First-principles data

Formula; Space group; Case; Method; Remark; Result; lab value
Al6Te7; P21/m, No. 11; keeping the Al6Se7 lattice; LDA; -; density of states within about 0.4 eV of the Fermi level 0.228 states/eV per atom; -
HfZr2TaO8; P-4m2, No. 115; -; LDA; doubtful; density of states within about 0.4 eV of the Fermi level 0.297 states/eV per atom; -
NbV4C3; P63/mmc, No. 194; under an applied pressure of 5 GPa; r²SCAN; -; density of states within about 0.4 eV of the Fermi level 0.592 states/eV per atom; -
manganese monotelluride; Cmcm, No. 63; -; rev-vdW-DF2; -; "density of states within about 0.4 eV of the Fermi level 0.745 states/eV per atom; largest spin moment on one atom 3.445 μB"; MnTe (NiAs type, P63/mmc): ordered moment = 5 μB (for Mn)
LaPd3N2I2; Cc, No. 9; -; GGA-PBE; -; density of states within about 0.4 eV of the Fermi level 0.385 states/eV per atom; -
LiLaBi2O7; I-4m2, No. 119; +3.6% shear deformation between [100] and [001]; r²SCAN; doubtful; density of states within about 0.4 eV of the Fermi level 0.078 states/eV per atom; -
InAl5N3As3; P3m1; at 6 GPa; PBE+D3(BJ); -; density of states within about 0.4 eV of the Fermi level 0.235 states/eV per atom; -
CdMnTe2; Pmmm; +2.4% shear strain between [010] and [100]; GGA-PBEsol; doubtful; density of states within about 0.4 eV of the Fermi level 0.235 states/eV per atom; -
HfNbSi2O8; P2, No. 3; uniaxial strain ∥ [100]: -1.2%; r²SCAN; doubtful: the average over energy may be far from the value at the Fermi level itself, and can even change the other way; density of states within about 0.4 eV of the Fermi level 0.310 states/eV per atom; -
NiRu3Si8; Pm-3m, No. 221; -; GGA-PBE; -; density of states within about 0.4 eV of the Fermi level 0.494 states/eV per atom; -
ordered In0.5Al0.5B2N3; P3m1, No. 156; -; GGA-PBEsol; -; density of states within about 0.4 eV of the Fermi level 0.078 states/eV per atom; -
Li3Co4O4F3; I4/mmm, No. 139; (001) plane strained biaxially by -2%; GGA-PBE; doubtful; "density of states within about 0.4 eV of the Fermi level 0.784 states/eV per atom; spin polarisation near the Fermi level -77.85 %"; -